According to AM05, K<sub>6</sub>CSe (R-3m) has an average DOS within approximately ±0.2 eV of the Fermi level of 0.700 states/eV per atom.
At the SCAN level, rubidium manganese telluride (RbMnTe<sub>2</sub>) (I-4m2) (+3% biaxial strain parallel to (100)) shows an average DOS within approximately ±0.2 eV of the Fermi level of 0.397 states/eV per atom, a mean magnitude of the group velocity on the Fermi surface of 3.947 10⁵ m/s, a near-E<sub>F</sub> spin polarization of 99.97 % and a max. atomic spin moment m<sub>s</sub> of 4.180 μ_B.
At the AM05 level, tin germanide (Sn<sub>3</sub>Ge<sub>2</sub>) (P4/mbm) (+1% [110] uniaxial strain) shows an average DOS within approximately ±0.2 eV of the Fermi level of 0.471 states/eV per atom.
According to WC, the Co-Fe compound Co<sub>3</sub>Fe (Pm-3m) has an average DOS within approximately ±0.2 eV of the Fermi level of 1.131 states/eV per atom, a mean magnitude of the group velocity on the Fermi surface of 3.115 10⁵ m/s, a near-E<sub>F</sub> spin polarization of -47.97 % and a max. atomic spin moment m<sub>s</sub> of 2.546 μ_B.
According to PW91, ZrNbMn (Imma) has an average DOS within approximately ±0.2 eV of the Fermi level of 0.872 states/eV per atom and a max. atomic spin moment m<sub>s</sub> of 0.000 μ_B.
At the revPBE level, the Al-Ru compound Al<sub>2</sub>Ru (P-3m1) shows an average DOS within approximately ±0.2 eV of the Fermi level of 0.630 states/eV per atom and a mean magnitude of the group velocity on the Fermi surface of 4.931 10⁵ m/s.
According to PBEsol, the Co-Fe compound CoFe (R-3m) (-0.75% [0001] uniaxial strain) (remark: doubtful) has an average DOS within approximately ±0.2 eV of the Fermi level of 1.272 states/eV per atom and a near-E<sub>F</sub> spin polarization of -35.10 %.
At the PBEsol level, tungsten zirconium silicide (W<sub>3</sub>Zr<sub>2</sub>Si<sub>4</sub>) (C2/m) shows an average DOS within approximately ±0.2 eV of the Fermi level of 0.562 states/eV per atom.
At the PBEsol level, CuAlO2 (P4mm) shows an average DOS within approximately ±0.2 eV of the Fermi level of 0.288 states/eV per atom and a mean magnitude of the group velocity on the Fermi surface of 1.779 10⁵ m/s.
At the PBE level, hafnium titanium nitride (HfTi<sub>4</sub>N<sub>5</sub>) (I4/m) (+1% [001] uniaxial strain) shows an average DOS within approximately ±0.2 eV of the Fermi level of 0.433 states/eV per atom, an energy relative to the unstrained structure of 1.492 meV/atom and a σ<sub>uniaxial</sub> (tensile > 0) of 5.046 GPa.
At the PBE level, hexagonal yttrium disilicide shows an average DOS within approximately ±0.2 eV of the Fermi level of 0.572 states/eV per atom and a mean magnitude of the group velocity on the Fermi surface of 7.170 10⁵ m/s.
At the PW91 level, In<sub>2</sub>NSb (P-4m2) (remark: doubtful) shows an average DOS within approximately ±0.2 eV of the Fermi level of 0.389 states/eV per atom.
According to PBEsol, cubic BaNbO<sub>3</sub> has an average DOS within approximately ±0.2 eV of the Fermi level of 0.241 states/eV per atom.
At the PW91 level, nickel titanium antimonide (NiTiSb) (F-43m) (at the lattice parameters of NiMnSb) shows an average DOS within approximately ±0.2 eV of the Fermi level of 1.093 states/eV per atom, a mean magnitude of the group velocity on the Fermi surface of 2.435 10⁵ m/s and a max. atomic spin moment m<sub>s</sub> of 0.000 μ_B.
At the MS2 level, NbSbBr (P-6m2) shows an average DOS within approximately ±0.2 eV of the Fermi level of 0.683 states/eV per atom.
According to r2SCAN+rVV10, the Ni-Pd-Sn compound Ni<sub>2</sub>PdSn (F-43m) (at the lattice parameters of Ni<sub>2</sub>CuSn) has an average DOS within approximately ±0.2 eV of the Fermi level of 0.561 states/eV per atom, a mean magnitude of the group velocity on the Fermi surface of 5.910 10⁵ m/s and a max. atomic spin moment m<sub>s</sub> of 0.000 μ_B.